| Formula | System | Method | Remark | +1/0 CTL referenced to the 4H-SiC VBM [eV] |
|---|---|---|---|---|
| As substituting for the C atom at a dangling-bond site (three Si back bonds) near the interface between SiO2 and the polar faces of 4H-SiC | d = 1.0 Å into 4H-SiC, interface 2: SiO2/C-face 4H-SiC(000-1) | TASK | one site in one model; one charge is only metastable; the same calculation in HSE06 missed its lab check | -0.07 |